Simulation summary

We ran r2SCAN meta-GGA on hexagonal Zn₃Mg₆Ca₂ (P-62m, #189) and found that its mean net atomic charge of Ca from Bader analysis is 1.38 e, its mean net atomic charge of Mg from Bader analysis is 0.82 e and its mean net atomic charge of Zn from Bader analysis is -2.57 e. We ran r2SCAN meta-GGA on YCu9In2 (R-3m) and found that its mean net atomic charge of Y from Bader analysis is 1.74 e, its mean net atomic charge of Cu from Bader analysis is -0.26 e and its mean net atomic charge of In from Bader analysis is 0.30 e. We ran r2SCAN meta-GGA on V2Ru3Si (Cmmm) and found that its mean net atomic charge of V from Bader analysis is 1.14 e, its mean net atomic charge of Ru from Bader analysis is -0.93 e and its mean net atomic charge of Si from Bader analysis is 0.53 e. We ran r2SCAN+rVV10 on rhombohedral KBSe₂ (R-3c, #167) and found that its mean net atomic charge of K from Bader analysis is 0.82 e, its mean net atomic charge of B from Bader analysis is 1.02 e and its mean net atomic charge of Se from Bader analysis is -0.92 e.